When Zn_i migration in zinc blende aluminum arsenide (q=0) is calculated with r²SCAN, the migration barrier (in all three dimensions) is 1.04 eV.
We ran RPA+ on r2SCAN's orbitals on Al_i migration in zircon-type hafnium silicate (q=+1) (remark: this method missed its lab check) and found that its migration barrier (in all three dimensions) is 1.93 eV.
We ran RPA+ on r2SCAN's orbitals on V migration by the interstitial mechanism in GeO2 (α-quartz, charge +2, unpaired electrons: 3) (remark: this method missed its lab check) and found that its migration barrier (along [0 0 1]) is 0.27 eV.
When O diffusion via vacancies in polar orthorhombic hafnium oxide (q=+2) is calculated with RPA+ on HSE06's orbitals (remark: not checked against measurements), the migration barrier (one hop, over the second shortest distance, 2.54 Å) is 0.53 eV.